First-principles data

Calculations on an ordered monolayer of the alcohol C10H5F17O (R-OH → RO* + H*, R = 1H,1H,2H,2H-perfluorodecyl, H* on a surface anion) on bare β-Ga2O3(010) (2.91 molecules per nm², 2 per cell) with optB88-vdW on rev-vdW-DF2 geometries (remark: this kind of calculation missed its lab check; such changes were mostly too negative) yield a change in work function on coating (the step in the vacuum level, with no band bending) of -0.17 eV.
Calculations on V_O–Cl complex near the a-Al2O3/a-SiO2 interface (1.2 Å into the amorphous Al2O3 from interface 1) with TASK (remark: one site in one model; includes a wider rearrangement of the stack; the same calculation in HSE06 missed its lab check) yield a transition level above valence band of amorphous Al2O3 (+1/-1) of 4.06 eV.
Calculations on gaseous Pt(NH2)(acac) (name: (acetylacetonato)(amido)platinum) with ωB97M-V without VV10//ωB97X-D3(BJ) yield a dipole moment of 1.79 D.
With r²SCAN+rVV10, we obtain for the Al2Te3/Al2Te3 bilayer with α-In2Se3-type layers, sixfold sides facing each other and stacking sequence AbBcA BaCcB (sites lettered from the bottom, anions in capitals) (remark: not checked against measurements) a valence band maximum relative to the vacuum above (at 0.30 of the way from Γ to M) of -4.373 eV, a share of the valence band maximum on layer 1 from the bottom of 68 %, a share of the valence band maximum on layer 2 from the bottom of 32 %, a conduction band minimum relative to the vacuum above (at 0.91 of the way from Γ to M) of -3.312 eV, a share of the conduction band minimum on layer 1 from the bottom of 29 % and a share of the conduction band minimum on layer 2 from the bottom of 71 %.